Q: What does revPBE0 give for Ag3CuSr4Ba4Sb4 [P-43m, No. 215] (remark: doubtful: it includes the strain energy of another functional's geometry)?
A: The ΔH_mix relative to BaSrAgSb (F-43m) and BaSrCuSb (F-43m) is 0.482 meV atom⁻¹.